MgBeSn2As4 (I-4, no. 82) | r2SCAN+rVV10 | density: 4.82 g/cm³ | formation energy ΔEcp relative to the most competing phases: 23 meV per atom | cohesive energy per atom: 3.41 eV per atom
CsSmMgSe3 (Cmcm) | r2SCAN | density: 4.59 g/cm³ | formation energy ΔEcp relative to the most competing phases: 4 meV per atom
Y5CuAgBi (Fmmm) | PBEsol | density: 6.66 g/cm³ | formation energy ΔEcp relative to the most competing phases: 8 meV per atom | N(EF): 0.93 per eV per atom
Ga7Te8Cl5 (P1, no. 1) | r2SCAN+rVV10 | density: 4.17 g/cm³ | formation energy ΔEcp relative to the most competing phases: 83 meV per atom | cohesive energy per atom: 3.06 eV per atom